compound; symmetry; theory; position of the reflectivity dip [nm]; R_min at the reflectivity dip [%]
Ti2TaPd8; C2/m, #12; r2SCAN; 480; 53
CoNbTe5; Cmcm, #63; r²SCAN+rVV10; 720; 42
Sc5Rh2; C2/c, #15; r2SCAN; 480; 40
Y6Ir2Te3Se; C2/m, #12; r²SCAN+rVV10; 650; 28
Sr3NiC4; C2/m, #12; r2SCAN; 550; 24
Zr2NiPtCu2In2; P-4m2, #115; r2SCAN; 510; 42
CaY3Se4; Cmmm, #65; r2SCAN; 450; 6
La5PdGa4; P4/mmm; r2SCAN; 580; 58